DFT results

tetragonal CdSnZn2Te4 [I-4], -0.75% uniaxial strain along [001]
functional: DFT (PBEsol)
volume: 33.1 Å³/atom